Calculated properties

Al2 Hf1 O6 Pb1 (#38) | GGA-PBEsol | transverse speed of sound in a polycrystal 3.130 km/s | elastic Debye temperature 465.8 K
Mg2CuGaSe4 (Aem2) | PET-MAD-S 1.6 (machine-learned potential) | transverse speed of sound in a polycrystal 2.272 km/s | elastic Debye temperature 262.3 K
Fe2 Mn3 Pt1 (#156) | r²SCAN (remark: not the ground state) | transverse speed of sound in a polycrystal 2.128 km/s | elastic Debye temperature 292.6 K
Au4MnSe4 (I-42m) | GGA-PBEsol | transverse speed of sound in a polycrystal 1.146 km/s | elastic Debye temperature 136.2 K
Eu2 Ge1 Sn1 Zn2 (#187) | r²SCAN (remark: doubtful: it relaxed to a cell whose proportions differ from the given one's by over 8%) | transverse speed of sound in a polycrystal 2.242 km/s | elastic Debye temperature 253.7 K
NaBaCdSb (P-43m) | GGA-PBEsol | transverse speed of sound in a polycrystal 1.142 km/s | elastic Debye temperature 121.3 K
Ag1 Y1 (#63) | HSE | transverse speed of sound in a polycrystal 1.514 km/s | elastic Debye temperature 174.2 K
Pd1 Se4 Sn1 (#14) | rev-vdW-DF2 (remark: doubtful: it relaxed to a cell whose proportions differ from the given one's by over 8%) | transverse speed of sound in a polycrystal 1.312 km/s | elastic Debye temperature 152.2 K
Au1 Cs2 Sb1 (#63) | GGA-PBEsol | transverse speed of sound in a polycrystal 0.914 km/s | elastic Debye temperature 89.03 K
SrIrRhO6 (P-31m) | MACE-MPA-0 (machine-learned potential) | transverse speed of sound in a polycrystal 2.170 km/s | elastic Debye temperature 297.1 K
GaNbO4 (Cmmm) | r²SCAN | transverse speed of sound in a polycrystal 4.284 km/s | elastic Debye temperature 641.9 K
B1 Ga1 N2 (#115) | optB88-vdW | transverse speed of sound in a polycrystal 5.743 km/s | elastic Debye temperature 919.7 K